Calculated properties

compound & symmetry & theory & calculated energy band gap [eV] \\
\hline
SnAu$_{2}$SrSe$_{4}$ & I222 & HSE06 & 1.59 \\